DFT results

| Crystal | Space group | Method | Energy of formation [eV/atom] |
|---|---|---|---|
| VOF$_{3}$ | P-42$_{1}$m | DFT (r2SCAN) | -2.86 |
| NiPd3O4 | Fmmm | r2SCAN+U | -0.75 |
| Li2HfMoO6 | R3 | r2SCANh | -2.67 |
| Au$_{2}$PtCa$_{5}$ | Pbam | DFT (r2SCAN) | -0.76 |
| Ca$_{2}$BaTe$_{3}$ | P-3m1 | DFT (r2SCAN) | -1.96 |
| IrScSeS$_{2}$ | Pnma | HSE06+D3 | -1.24 |
| AlGaN$_{2}$ | R3m | DFT (r2SCAN) | -1.12 |
| Zr5Sn3B | P63/mcm | DFT (r2SCAN) | -0.74 |
| Nb$_{3}$TaMgLi$_{2}$O$_{8}$ | R-3m | hybrid DFT (HSE06) | -2.51 |
| NaLaSn2(P2S6)2 | P1 | SCAN | -0.78 |
| Ti$_{3}$MgN$_{4}$ | Pm-3m | DFT (r2SCAN) | -1.76 |
| Ca$_{6}$CBi$_{2}$O | Fm-3m | DFT (r2SCAN) | -1.24 |
| half-Heusler CoNbSb | F-43m | DFT (r2SCAN) | -0.20 |
| Sn$_{2}$Ca$_{6}$NF | Fm-3m | DFT (r2SCAN) | -1.44 |
| Cu2BeSnS4 | I-42m | DFT (r2SCAN) | -0.62 |
| RuCo | Pmma | DFT (r2SCAN) | 0.18 |